Simulation summary

compound, symmetry, case, theory, cell volume per atom [Å^3/atom]
Ga3AlO6, Cm, -, GGA-PBEsol, 10.3
Co3NiTi2, "Amm2, no. 38", -, GGA-PBEsol, 11.6
MgCd2SeTe2, "P3m1, no. 156", uniaxial [1-100] strain of -0.8%, PET-OMat-S (machine-learned potential), 33.1
Al2NCl, "P3m1, no. 156", -, rVV10, 18.7